Calculated properties

hydrogen-terminated silicon (100)-(2×1) with one hydrogen atom at each end of every dimer, band of the antisymmetric N-C stretch of CH3 bonded to N (mixed with the rock of CH3 bonded to N; 2 modes per cell) at the reacting site after the step Si-H* + HfCp(NMe2)3 → Si-Hf(C5H5)(NMe2)2* + HNMe2, 1.2 nm² cell | rev-vdW-DF2 (remark: not checked against measurements; the product may have lower forms) | infrared intensity I⊥ (per cell, field perpendicular to the surface plane) 12 km/mol
amorphous SiO2 with a surface OH density of 4.1 nm⁻², band of the Si-C stretch of CH2 bonded to C and Si (mixed with the skeletal bend at Si bonded to C, two Cl and O; one mode per cell) at the reacting site after the step O-H* + Si(nPr)Cl3 → O-Si(nPr)Cl2* + HCl, 1.5 nm² cell | PBEsol (remark: not checked against measurements; one small patch, and a learned potential made the glass; the product may have lower forms; rough, from few k-points) | in-plane IR intensity per cell (x + y) 8.6 km/mol